DFT results

Crystal & System & Functional & Remark & Adsorption energy of the reactant in the initial state, negative when bound [eV] \\
\hline
H-terminated Si(100)-(2×1), one H per dimer atom & etch step (*Si)2(*SiH)SiH + Cl2(g) → (*Si)(*SiH)SiHCl + *SiCl (Cl2 breaking the Si-Si back bond), periodic surface cell, 1.18 nm² in area & rev-vdW-DF2//r2SCAN+rVV10 & not checked against measurements & -0.29 \\